Task: estimate the B3LYP-D4/C-PCM with no outer waters result for the aqueous [Ru(C5H7O2)(OH)(H2O)3]⁺ ion (octahedral, doublet, ligand bound by 2 carbonyl O; ligand, in any protonation state: acetylacetonate).
Answer: bond length r(O-H) at the H bearing the most positive charge 0.973 Å, vibrational zero-point energy 531.8 kJ/mol and co-ordination number of the ruthenium centre 6

Task: estimate the B3LYP-D4/C-PCM with no outer waters result for [Sc(H2O)7]³⁺(aq) (capped octahedral, singlet).
Answer: bond length r(O-H) at the H bearing the most positive charge 0.972 Å, vibrational zero-point energy 456.4 kJ/mol and co-ordination number of the scandium centre 7